According to DFT-PBEsol, Li<sub>2</sub>PbPSb in P4mm has a ΔE<sub>f</sub> of -0.1 eV atom⁻¹. At the DFT (LDA) level, TaNbN<sub>2</sub> in Cm (+1.2% uniaxial strain along [001]) shows a maximum first-shell bond length around niobium of 2.157 Å and an avg. transverse strain ε<sub>T</sub> of -0.308 %. At the DFT (LDA) level, HfZr<sub>3</sub>Se<sub>8</sub> in P-4m2 shows a calculated band-gap energy of 0.2 eV. According to DFT (LDA), Cs<sub>2</sub>AuTlI<sub>6</sub> in P4/mmm (at 2 GPa) (remark: doubtful) has a density of states within about 0.2 eV of the Fermi energy of 0.213 states/eV per atom. According to DFT-PBE, Pd3Co5Si8 in Cm (+1% uniaxial strain along [100]) has a unit-cell parameter a of 12.05 Å, a b-axis lattice constant of 6.511 Å, a c-axis length of 5.311 Å, a D<sub>calc</sub> of 6.684 g/cm3, an average nearest-neighbor distance ⟨d<sub>NN</sub>⟩ of 2.305 Å and a minimum first-shell distance around Si of 2.239 Å. According to DFT (LDA), HfTi<sub>3</sub>O<sub>8</sub> in C222 (-1.2% uniaxial strain along [010]) has an E(ε) − E(0) of 0.722 meV atom⁻¹ and a uniaxial stress (tension positive) of -1.428 GPa. According to DFT-PBEsol, MgPb in C2/m has a volume per atom of 25 Å³/atom. At the PET-MAD-S 1.6 (machine-learned potential) level, Cu3NbSe2S2 in Cmm2 shows a volume per atom of 22 Å³/atom. At the PET-MAD-S 1.6+D3(BJ) (machine-learned potential) level, ZnBAlS<sub>4</sub> in I-4 shows a lowest optical-branch frequency at the BZ center (negative for an imaginary mode) of 125.1 cm⁻¹. According to SevenNet-l3i5 (machine-learned potential), ScIn<sub>2</sub>AlO<sub>6</sub> in R3 has a volume per atom of 12 Å³/atom. According to DFT (LDA), Mo<sub>4</sub>S<sub>3</sub>Se<sub>5</sub> in P3m1 (P3m1 order with 10% unlike pairs) has a volume per atom of 19 Å³/atom. According to DFT-PBEsol, 14H-carborundum in P3m1 (-2.4% biaxial strain in the (0001) plane) has an E(ε) − E(0) of 24.72 meV atom⁻¹ and an average of the two in-plane principal stresses (tension taken as positive) of -15.76 GPa.